Simulation summary

crystal  symmetry  case  functional  remark  mass-weighted atomic displacement between the relaxed -3 and -4 charge states [amu^½ Å]  maximum atomic displacement between charge states -3 and -4 [Å]
α-Al2O3  R-3c  Rh on Al's site, net spin 1 μB at charge -3 and 0 μB at charge -4  DFT-HSE06  one charge is never the lowest (negative U); an unsure charge correction  4.60  0.39